Bi₃SbS₆ [Cmc2₁], (110) face, 8.5 Å film by HSE06 → mean distance to the nearest neighbour 2.512 Å, distance between the film's outermost nuclei 6.853 Å, shortest distance between two atoms 2.371 Å
SrRuSi3 [I4mm], (100) surface, 8.4 Å film by r2SCAN → mean distance to the nearest neighbour 2.530 Å, distance between the film's outermost nuclei 6.533 Å, shortest distance between two atoms 2.325 Å
Mo₂Si₃Ge [Amm2], (010) face, 9.1 Å film by r2SCAN → mean distance to the nearest neighbour 2.544 Å, distance between the film's outermost nuclei 7.195 Å, shortest distance between two atoms 2.506 Å
VPd₃Cu₂, (101)-oriented slab, about 13 Å thick ({301} on the underlying tetragonal axes), with Ag for the outermost Cu by PBEsol → mean distance to the nearest neighbour 2.576 Å, height between the outermost atoms 12.80 Å, distance from a replaced site to the nearest atom of the rest of the film 2.737 Å
TiCu₂ [P6/mmm], (10-10) face, 14.5 Å film by r2SCAN → mean distance to the nearest neighbour 2.462 Å, distance between the film's outermost nuclei 13.36 Å, shortest distance between two atoms 2.429 Å
CaMgAuAl [C2/m], (001) surface, 22.7 Å film by r2SCAN → mean distance to the nearest neighbour 2.733 Å, distance between the film's outermost nuclei 21.79 Å, shortest distance between two atoms 2.587 Å
V₃Fe₂ [P4/mmm], (110) face, 8.1 Å film by r2SCAN (remark: doubtful) → mean distance to the nearest neighbour 2.488 Å, distance between the film's outermost nuclei 6.342 Å, shortest distance between two atoms 2.440 Å
Mo₂CSi [P-6m2], (11-20) face, 7.4 Å film by r2SCAN → mean distance to the nearest neighbour 2.193 Å, distance between the film's outermost nuclei 6.024 Å, shortest distance between two atoms 1.974 Å
K2TeSe3 [P21/c], (001) surface, 6.3 Å film by HSE06 → mean distance to the nearest neighbour 2.750 Å, distance between the film's outermost nuclei 5.224 Å, shortest distance between two atoms 2.462 Å
In₄AlP₃Sb₂ [I-4m2], (100) face, 8.6 Å film by HSE06 → mean distance to the nearest neighbour 2.574 Å, distance between the film's outermost nuclei 7.587 Å, shortest distance between two atoms 2.514 Å
MnPtGe [P-6m2], (11-20) face, 4.2 Å film by PBEsol → mean distance to the nearest neighbour 2.559 Å, distance between the film's outermost nuclei 2.537 Å, shortest distance between two atoms 2.495 Å
PdAg4Zn5 [P4/mmm], (101) surface, 9.1 Å film by r2SCAN → mean distance to the nearest neighbour 2.626 Å, distance between the film's outermost nuclei 8.217 Å, shortest distance between two atoms 2.495 Å
Hf₃RuZn₂ [P4/mmm], (110) face, 6.9 Å film by r2SCAN → mean distance to the nearest neighbour 2.767 Å, distance between the film's outermost nuclei 4.770 Å, shortest distance between two atoms 2.652 Å
Co₃Pd₂Ni₃ [R3m], (11-20) face, 3.8 Å film by r2SCAN → mean distance to the nearest neighbour 2.374 Å, distance between the film's outermost nuclei 2.785 Å, shortest distance between two atoms 2.169 Å
Ag₂GeSTe₂ [Cmc2₁], (010) face, 10.9 Å film by HSE06 → mean distance to the nearest neighbour 2.464 Å, distance between the film's outermost nuclei 8.945 Å, shortest distance between two atoms 2.116 Å
NbWMo₃ [I4mm], (100) face, 11.1 Å film by r2SCAN → mean distance to the nearest neighbour 2.666 Å, distance between the film's outermost nuclei 9.381 Å, shortest distance between two atoms 2.561 Å
Zr₂InN [R-3m], (11-20) face, 4.9 Å film by r2SCAN → mean distance to the nearest neighbour 2.375 Å, distance between the film's outermost nuclei 3.375 Å, shortest distance between two atoms 2.095 Å
InGa₃PAs₃ [P1], (010) face, 8.1 Å film by HSE06 → mean distance to the nearest neighbour 2.420 Å, distance between the film's outermost nuclei 6.909 Å, shortest distance between two atoms 2.342 Å
TbHg [Pm-3m], (110) surface, 10.4 Å film by PBEsol → mean distance to the nearest neighbour 3.124 Å, distance between the film's outermost nuclei 7.807 Å, shortest distance between two atoms 3.112 Å
Ag₈Al₃ [C2/m], (100) face, 8.8 Å film by r2SCAN → mean distance to the nearest neighbour 2.749 Å, distance between the film's outermost nuclei 7.970 Å, shortest distance between two atoms 2.633 Å
InAuCuBi [P3m1], (11-20) face, 8.7 Å film by r2SCAN → mean distance to the nearest neighbour 2.676 Å, distance between the film's outermost nuclei 6.842 Å, shortest distance between two atoms 2.598 Å
MoPt [P4/mmm], (101) face, 11.3 Å film by r2SCAN → mean distance to the nearest neighbour 2.679 Å, distance between the film's outermost nuclei 9.023 Å, shortest distance between two atoms 2.650 Å
Y2NiP [Amm2], (110) surface, 8.3 Å film by r2SCAN → mean distance to the nearest neighbour 2.620 Å, distance between the film's outermost nuclei 6.735 Å, shortest distance between two atoms 2.432 Å
CeRuAsO [P4/nmm], (101) face, 3.6 Å film by PBEsol → mean distance to the nearest neighbour 2.277 Å, distance between the film's outermost nuclei 3.170 Å, shortest distance between two atoms 2.202 Å